Simulation summary

Task: estimate the LAK on r2SCAN geometries result for a Ga atom (bonded to 4 O; 3.74 Å from the defect) at interstitial H (charge -1; as H on metal; nearest metals Zn at 1.6 Å, Zn at 1.8 Å, In at 2.7 Å, Zn at 3.2 Å and Zn at 3.6 Å) in non-crystalline InGaZnO4 formed by cooling at 270 kelvin per picosecond (remark: such values missed their lab check; a learned potential made the glass; the structure isn't a minimum in HSE06; usually not the lowest form at this charge).
Answer: ⁷¹Ga quadrupolar coupling constant C_Q 20.4 MHz